DFT results

AlN, germanium incorporated on the nitrogen sublattice (GeN), charge +2, spin 3/2, about C3v symmetry, nucleus: Al with 3 N at 1.84 Å and 1 Ge at 2.40 Å, 2.4 Å from the atom with the most spin, mean of 3 alike by PBEsol on HSE06 geometries (remark: the isotropic part lacks core polarization) => ²⁷Al isotropic hyperfine coupling constant 17.5 MHz, axial part b of the aluminum-27 hyperfine interaction (A∥ = A_iso + 2b) 6.33 MHz
alpha-Al₂O₃ in R3̄c, silicon–vacancy complex (SiAl–VAl), charge +1, spin 3/2, about C3 symmetry, nucleus: Al with 6 O at 1.84 to 1.99 Å, 1.87 Å from the atom with the most spin, mean of 3 alike by DD-PBE0 on HSE06 geometries (remark: the ground state is unsure; the isotropic part lacks core polarization) => ²⁷Al isotropic hyperfine coupling constant -6.66 MHz, axial part b of the aluminum-27 hyperfine interaction (A∥ = A_iso + 2b) 0.43 MHz